{"compound": "Sb8Te3(01-12) surface", "space_group": "R-3m", "system": "outermost layer Sb, subsurface Te and Sb and, on the other side, outermost layer Te, subsurface Sb", "method": "r2SCAN+rVV10", "average surface energy of the two slab faces [J/m²]": 0.51, "mean tensile surface stress τ (in-plane average) [N/m]": 0.8}